bare WC(0001) with W termination, inhibitor layer of (dimethylamino)trimethylsilane (bound by SiMe3(NMe2) → SiC4H12N* + CH3*), lateral cell area: 0.88 nm² by RPBE//r2SCAN+rVV10 (remark: r2SCAN+rVV10 missed its lab check on layers' densities and losses; another form of the layer is likelier; sensitive to the site; this form may be reached only by further steps) => saturation coverage (until sites run out or further molecules gain over 1.0 eV less than the first) 1.1 molecules per nm²
Si₀.₅Ge₀.₅(100) with OH on each dimer's Si and H on its Ge, on alternate sides of the row, inhibitor layer of aniline (bound by aniline → C6H6N* + H*, opening a bond of the surface), lateral cell area: 1.22 nm² by ωB97M-V//r2SCAN+rVV10 (remark: r2SCAN+rVV10 missed its lab check on layers' densities and losses; this layer may not form) => saturation coverage (until sites run out or further molecules gain over 0.6 eV less than the first) 3.3 molecules per nm²
bare Ru(0001), inhibitor layer of imidazole (bound by imidazole → C3H3N2* + ½ H2), 1.57 nm² cell by rev-vdW-DF2//r2SCAN+rVV10 (remark: r2SCAN+rVV10 missed its lab check on layers' densities and losses; this form may be reached only by further steps) => saturation coverage (until sites run out or further molecules gain over 1.5 eV less than the first) 4.4 molecules per nm²
bare CoSi2(111), ending in a Si-Co-Si trilayer, inhibitor layer of aniline (bound by aniline → C6H6N* + H*), 1.10 nm² cell by RPBE//r2SCAN+rVV10 (remark: r2SCAN+rVV10 missed its lab check on layers' densities and losses) => saturation coverage (until sites run out or further molecules gain over 0.6 eV less than the first) 2.7 molecules per nm²
Mo (110), bare, inhibitor layer of iodoethane (bound by EtI → C2H5* + I*), lateral cell area: 1.54 nm² by rev-vdW-DF2//r2SCAN+rVV10 (remark: r2SCAN+rVV10 missed its lab check on layers' densities and losses) => saturation coverage (until sites run out or further molecules gain over 1.8 eV less than the first) 2.6 molecules per nm²
amorphous Si3N4 with 4.3 NH2 and 4.3 NH per nm², inhibitor layer of octylphosphonic acid (bound by OctPO3H2 + NH2* → PC8H18O3* + NH3), 1.16 nm² cell by ωB97M-V//r2SCAN+rVV10 (remark: r2SCAN+rVV10 missed its lab check on layers' densities and losses; one patch of a glass that a learned potential made; the slab has a lower form) => saturation coverage (until sites run out or further molecules gain over 0.9 eV less than the first) 4.3 molecules per nm²
bare TiN(100), inhibitor layer of phenylphosphonic acid (bound by PhPO3H2 → PC6H6O3* + ½ H2), 1.78 nm² cell by optB88-vdW//r2SCAN+rVV10 (remark: r2SCAN+rVV10 missed its lab check on layers' densities and losses; its electronic state is in doubt) => saturation coverage (until sites run out or further molecules gain over 2.0 eV less than the first) 4.5 molecules per nm²
amorphous SiO₂ with a methylated surface, used as a model of SiOCH, having 2.8 Si-CH₃ and 1.4 OH per square nanometer, inhibitor layer of phenylphosphonic acid (bound by PhPO3H2 + OH* → PC6H6O3* + H2O), lateral cell area: 1.45 nm² by r2SCAN+rVV10 (remark: this method missed its lab check on layers' densities and losses; another form might fill its gaps; one patch of a glass that a learned potential made; the slab may have a lower form) => saturation coverage (until sites run out or further molecules gain over 0.5 eV less than the first) 0.7 molecules per nm²
bare Cu(111), inhibitor layer of dichlorodimethylsilane (bound by SiMe2Cl2 → SiC2H6Cl* + Cl*), 1.48 nm² cell by rev-vdW-DF2//r2SCAN+rVV10 (remark: r2SCAN+rVV10 missed its lab check on layers' densities and losses; this layer may not form) => saturation coverage (until sites run out or further molecules gain over 0.5 eV less than the first) 2.0 molecules per nm²
wurtzite CoO(0001) with 5.7 bridging OH per nm² (a model of cobalt's native oxide), inhibitor layer of trimethoxy(propyl)silane (bound by Si(nPr)(OMe)3 + H* → SiC5H13O2* + CH4O), 1.40 nm² cell by HSE06-D3(BJ)//r2SCAN+rVV10 (remark: r2SCAN+rVV10 missed its lab check on layers' densities and losses) => saturation coverage (until sites run out or further molecules gain over 1.0 eV less than the first) 2.8 molecules per nm²